DFT results

With DFT-HSE06, we obtain for AlO$_3$V (Pnma) a theoretical least direct gap of 3.37 eV. With r2SCAN+U, we obtain for BaCu$_5$La$_4$O$_{12}$ (P4/m) a theoretical least direct gap of 1.71 eV.